DFT results

Crystal; Symmetry; Method; Remark; Formation energy referenced to the C2/m phases of LiAuF4 and NaAuF4 [meV per atom]
ordered Na0.5Li0.5AuF4; C2/m; r2SCAN; doubtful: the cell and its end members may not have kept one structure; 5.114